DFT results

| crystal | symmetry | system | functional | remark | result |
|---|---|---|---|---|---|
| In3ScO4Cl2Br2 | Fmm2, No. 42 | - | SCAN+rVV10 | doubtful | hole effective mass (harmonic mean over directions) 1.677 m0 |
| Fe2PdPt | I-4m2 | - | SevenNet-l3i5 (machine-learned potential) | - | highest Γ-point phonon frequency of the simulation cell 218.8 cm-1; formation energy referenced to the I41/amd phases of FePt and FePd 26.57 meV atom⁻¹ |
| RhIrFeGe | F-43m, No. 216 | - | DFT (r2SCAN) | doubtful | volume 13.7 Å³ per atom |
| Cs2KNa3F6 | C2 | - | DFT (r2SCAN) | - | static relative permittivity 7.2 |
| Ga2Te5 | Cmc21, No. 36 | - | rVV10 | - | formation energy -0.21 eV/atom |
| PtI2Br2 | P2/m | - | optB88-vdW | - | volume 30.1 Å³ per atom |
| ScI3 | R-3, No. 148 | +3% biaxial strain in the (0001) plane, other dimensions held | HSE06+D3 | - | calculated minimum vertical band gap 3.482 eV; elastic strain energy 7.605 meV atom⁻¹; avg. in-plane stress (+ = tension) 0.992 GPa |
| Sn2Ni2ScLa | P-3m1, No. 164 | at 3 GPa | PET-OMAD-S (machine-learned potential) | - | lowest Γ-point phonon frequency excluding acoustic modes (imaginary reported as negative) 75.96 cm-1 |
| KRb2Cl3 | P-3m1, No. 164 | on the lattice of Rb2KBr3 | HSE06+BSE | - | binding energy E_bind of the lowest momentum-direct exciton 1.298 eV; energy of the first bright exciton 4.509 eV; index of refraction n at a wavelength of 589 nm accounting for electron-hole attraction 1.652 |
| Rb4HClBr2 | P2/m, No. 10 | -3% uniaxial strain along [001] | hybrid DFT (HSE06) | - | lowest Γ-point phonon frequency excluding acoustic modes (imaginary reported as negative) 34.68 cm-1 |
| BaPt2As | I-42d | -3% uniaxial strain along [110] | DFT (r2SCAN) | - | strain averaged over the two transverse directions 1.236 % |
| BiAg4K2As | Pmm2, No. 25 | - | PET-MAD-S 1.6 (machine-learned potential) | - | lowest Γ-point phonon frequency excluding acoustic modes (imaginary reported as negative) 40.43 cm-1 |
| Al4N3P | P3m1, No. 156 | - | DFT (r2SCAN) | - | DOS near E_F (about ±0.2 eV) 0.036 states/eV per atom |
| HfGeSe4 | I41/a, No. 88 | - | hybrid DFT (HSE06) | - | volume 22.6 Å³ per atom |
| InGaSrS4 | P4/nbm, No. 125 | - | DFT (r2SCAN) | - | volumetric mass density 3.821 g/cc; average nearest-neighbor distance 2.474 angstrom; cell length a 7.488 angstrom; lattice parameter c 6.206 angstrom; ⟨d⟩ from the In site to its 4 NNs 2.445 angstrom |
| Sr3Sc4O9 | R-3 | - | hybrid DFT (HSE06) | without LO-TO splitting | highest optical phonon frequency at Γ 759 cm-1 |
| ordered GaP0.25As0.5Sb0.25 | I-4, No. 82 | -3% uniaxial strain along [110] | GFN1-xTB (tight binding) | - | lowest Γ-point phonon frequency excluding acoustic modes (imaginary reported as negative) 52.29 cm-1 |
| AlB2N3 | Cm, No. 8 | at 5 GPa | RS-DDH | - | calculated VBM–CBM gap 4.34 eV |
| V3Ta2TiN6 | P3m1, No. 156 | on the lattice of TiTa2Nb3N6 | hybrid DFT (HSE06) | - | DOS near E_F (about ±0.4 eV) 0.092 states/eV per atom; spin polarization near the Fermi level -17.12 %; highest spin moment of any atom 0.657 Bohr magnetons |
| Co4YMg | F-43m, No. 216 | - | mBEEF | - | formation energy -0.16 eV/atom |
| C3BrN | P21/m | - | HSE06+D3 | - | calculated minimum vertical band gap 4.888 eV |
| Ni4RhW | F-43m, No. 216 | - | hybrid DFT (HSE06) | - | calculated VBM–CBM gap 0.00 eV |
| InAl3P4 | P3m1 | +6.75% shear strain between [0001] and [1-100] | DFT (r2SCAN) | - | lowest Γ-point phonon frequency excluding acoustic modes (imaginary reported as negative) 59.54 cm-1; average ε_∞ 7.866; orientationally averaged refractive index in the long-wavelength limit 2.805 |
| GaLuRb2Br6 | R-3, No. 148 | - | hybrid DFT (HSE06) | - | calculated VBM–CBM gap 4.36 eV |